First-principles data

Within HISS, Sn on Hf's site in monoclinic HfO2 (space group P21/c) (net spin 1 μB at charge +1 and 0 μB at charge 0) (remark: the host also self-traps holes; such values missed their lab check) is found to have a vertical optical ionization energy, hole to the valence band, initial charge state +1 of 2.10 eV.